Computed values

Compound & System & Functional & Remark & ETS − E(gas-phase reactant) [eV] \\
\hline
reaction Mo(CH2CHCH2)Cp(CO)2* → Mo(CH2CHCH2)(CO)2* + (Cp)* on Mo(321) precovered with 1.8 (Cp) per nm² & in-plane cell area 1.67 nm² & r2SCAN+rVV10//rev-vdW-DF2 & the same calculation in rev-vdW-DF2 missed its lab check on clean surfaces' barriers; the barrier may be far too high, as the path may not begin at the reactant's lowest pose; a lower path, on which other bonds change too, may exist; only an estimate, as no saddle converged & -0.65 \\